- unsupported (101) thin film of I41/amd anatase TiO₂ with a thickness of 4 metal-atom layers, 2×1 cell, with 2 × (O replaced by 2 F) on each face per 39 Å² cell: PBEsol on r2SCAN+rVV10 geometries (remark: not checked against measurements; these methods wrongly put other TiO2 phases below rutile) energy relative to the bulk rutile (P42/mnm) phase and free HF and H2O at 0 K -220.8 meV per cation, energy of the bulk counterpart above bulk rutile (P42/mnm) -63.4 meV per cation